crystal  space group  case  functional  remark  result  measured
zinc-blende AlAs  -  -  GW (G₀W₀@PBE)  -  computed smallest direct gap 2.730 eV  smallest direct gap = 2.95 eV (zincblende, 300 K)
W-Cu compound WCu<sub>5</sub>  P6<sub>3</sub>22, hexagonal  at 3 GPa  WC  -  D(E) averaged from about 0.4 eV below to about 0.4 eV above E<sub>F</sub> 0.646 states/eV per atom  -
Rb-Mg-Sn compound Rb<sub>2</sub>Mg<sub>5</sub>Sn<sub>3</sub>  I4/mmm, tetragonal  -  rSCAN  doubtful: it includes the strain energy of another functional's geometry  enthalpy of formation -0.25 eV atom⁻¹  -
SrCo2As2  I4/mmm  +2.25% shear strain between [001] and [110]  GGA-PBEsol  -  D(E) averaged from about 0.2 eV below to about 0.2 eV above E<sub>F</sub> 0.714 states/eV per atom; spin polarization P close to the Fermi level 28.67 %; largest single-site spin moment (m<sub>max</sub>) 0.432 μB; strain energy per atom 1.268 meV atom⁻¹; tangential stress 1.030 GPa  -
antiperovskite Sc<sub>3</sub>SnC  -  -  PET-MAD-S 1.6 (machine-learned potential)  -  enthalpy of formation -0.92 eV atom⁻¹  -
CaPbHf<sub>2</sub>O<sub>6</sub> (calcium lead hafnium oxide)  P4/mmm, tetragonal  -  GGA-PBEsol  doubtful  electron effective mass 0.46 m_e  -
ordered Ti<sub>2</sub>Ge<sub>0.5</sub>Si<sub>0.5</sub>  P-6m2, hexagonal  -  r2SCAN+rVV10  doubtful: it includes the strain energy of another functional's geometry  enthalpy of formation -0.66 eV atom⁻¹  -
Si<sub>11</sub>C  Pm, monoclinic  +1% biaxial strain in the (001) plane  r2SCAN meta-GGA  -  longest Si bond length in the first coordination shell 2.471 Å; (001) out-of-plane strain -0.362 %  -